DFT results

Crystal	Space group	Functional	Result
pyroxene-type BiGaO$_{3}$	-	r2SCAN	electrons per atom (filled shells, Bi 6s) 1.7; band centre from the valence band top (filled shells, Bi 6s) -8.24 eV; electrons per atom (filled shells, Bi 6p) 1.3; band centre from the valence band top (filled shells, Bi 6p) -3.73 eV; electrons per atom (filled shells, Ga 4s) 0.5; band centre from the valence band top (filled shells, Ga 4s) -5.93 eV
monoclinic MoFeNi	#12	r2SCAN	electrons per atom (filled shells, Mo 4d) 5.4; band centre from the Fermi level (filled shells, Mo 4d) -2.99 eV; electrons per atom (filled shells, Fe 3d) 6.7; band centre from the Fermi level (filled shells, Fe 3d) -2.81 eV; electrons per atom (filled shells, Ni 3d) 8.8; band centre from the Fermi level (filled shells, Ni 3d) -2.26 eV